BiPTe3 (C2/m) was studied in r²SCAN+D3(BJ), where its theoretical density equals 6.598 g/cm^3, its average nearest-neighbour interatomic distance equals 2.772 angstrom, its a equals 14.59 angstrom, its lattice parameter b equals 4.132 angstrom, its unit-cell edge length c equals 10.52 angstrom and its β (conventional cell) equals 98.43 deg.

Within r2SCAN meta-GGA, PbSiGe6 (I-4) is found to have a theoretical density of 5.727 g/cm^3, an average nearest-neighbour interatomic distance of 2.473 angstrom, an a of 5.795 angstrom, a unit-cell edge length c of 11.59 angstrom, an average distance d$_{avg}$ from Si to the 4 nearest atoms of 2.433 angstrom and an average distance d$_{avg}$ from Pb to the 4 nearest atoms of 2.673 angstrom.

Ta$_3$VO$_{10}$ (P1, no. 1) was studied in r2SCAN meta-GGA, where its theoretical density equals 7.721 g/cm^3, its average nearest-neighbour interatomic distance equals 1.842 angstrom, its a equals 4.817 angstrom, its lattice parameter b equals 5.486 angstrom, its unit-cell edge length c equals 6.727 angstrom and its average distance d$_{avg}$ from Ta to the 6 nearest atoms equals 2.003 angstrom.

Within r2SCAN meta-GGA, Cu$_8$Zn$_4$Al$_7$Ga (Fmm2, no. 42) is found to have a theoretical density of 5.937 g/cm^3, an average nearest-neighbour interatomic distance of 2.471 angstrom, an a of 8.156 angstrom, a lattice parameter b of 8.169 angstrom, a unit-cell edge length c of 17.27 angstrom and an average distance d$_{avg}$ from Al to the 10 nearest atoms of 2.678 angstrom.

Within HSE06 hybrid DFT, ullmannite-type IrSbSe (P2$_1$3, no. 198) is found to have a theoretical density of 11.02 g/cm^3, an average nearest-neighbour interatomic distance of 2.563 angstrom, an a of 6.187 angstrom and an average distance d$_{avg}$ from Sb to the 4 nearest atoms of 2.601 angstrom. In experiments on it, the density is 11.04 g/cm³ (pyrite type, 298 K, ordered, X-ray density) and a = 6.184 Å (pyrite type, 298 K, ordered).

NbMoHf$_2$O$_8$ (C222, no. 21) was studied in r2SCAN meta-GGA, where its theoretical density equals 6.876 g/cm^3, its average nearest-neighbour interatomic distance equals 2.013 angstrom, its a equals 5.620 angstrom, its lattice parameter b equals 10.30 angstrom, its unit-cell edge length c equals 5.622 angstrom and its average distance d$_{avg}$ from Hf to the 6 nearest atoms equals 2.071 angstrom.

Within HSE06 hybrid DFT, Ca2H3F (Pmc21) is found to have a theoretical density of 2.283 g/cm^3, an average nearest-neighbour interatomic distance of 2.301 angstrom, an a of 3.613 angstrom, a lattice parameter b of 6.880 angstrom, a unit-cell edge length c of 5.981 angstrom and an average distance d$_{avg}$ from F to the 3 nearest atoms of 2.298 angstrom.

Within HSE06 hybrid DFT, Sr$_4$Li$_4$Cu$_3$AgO$_8$ (Pm, no. 6) is found to have a theoretical density of 4.611 g/cm^3, an average nearest-neighbour interatomic distance of 1.965 angstrom, an a of 5.460 angstrom, a lattice parameter b of 5.330 angstrom, a unit-cell edge length c of 9.959 angstrom and a β (conventional cell) of 89.91 deg.

Sn6Te3Se2 (C2/m) was studied in r2SCAN meta-GGA, where its theoretical density equals 6.254 g/cm^3, its average nearest-neighbour interatomic distance equals 2.946 angstrom, its a equals 7.033 angstrom, its lattice parameter b equals 13.85 angstrom, its unit-cell edge length c equals 7.459 angstrom and its β (conventional cell) equals 113.7 deg.

CSn$_3$ (Pmmn, no. 59) was studied in r2SCAN meta-GGA, where its theoretical density equals 6.162 g/cm^3, its average nearest-neighbour interatomic distance equals 2.212 angstrom, its a equals 3.694 angstrom, its lattice parameter b equals 8.308 angstrom, its unit-cell edge length c equals 6.465 angstrom and its mean nearest-neighbour (NN) separation for tin equals 2.215 angstrom.

Within DFT (PBEsol), Cu4Tl3InTe8 (C2) is found to have a theoretical density of 6.839 g/cm^3, an average nearest-neighbour interatomic distance of 2.627 angstrom, an a of 8.811 angstrom, a lattice parameter b of 12.51 angstrom, a unit-cell edge length c of 8.822 angstrom and a β (conventional cell) of 90.01 deg.

In2Al5GaTe3SeS4 (Cm) was studied in HSE06+D3, where its theoretical density equals 3.963 g/cm^3, its average nearest-neighbour interatomic distance equals 2.490 angstrom, its a equals 34.38 angstrom, its lattice parameter b equals 3.837 angstrom, its unit-cell edge length c equals 6.631 angstrom and its β (conventional cell) equals 101.0 deg.